First-principles data

With LAK on r2SCAN geometries, we obtain for a Zn atom (bonded to 4 O; 3.90 Å from the defect) at an O vacancy holding two H (charge +2; as one H on metal and a hydroxyl; the missing O was bonded to 1 In, 1 Ga and 2 Zn; nearest metals In at 1.8 Å, Zn at 2.0 Å, Zn at 2.2 Å, Ga at 2.4 Å and Zn at 3.6 Å) in amorphous In-Ga-Zn oxide (In:Ga:Zn = 2:1:1) (remark: such values missed their lab check; a learned potential made the glass; the sign means little, as η is near 1) a quadrupole coupling C_Q of ⁶⁷Zn of -21.6 MHz. Calculations on a Zn atom (bonded to 5 O at 1.96 to 2.30 Å) in non-crystalline InGaZnO₄ (pristine, quenched model 3) with r2SCAN with semicore states (remark: such values missed their lab check; a learned potential made the glass) yield a quadrupole coupling C_Q of ⁶⁷Zn of 26.8 MHz.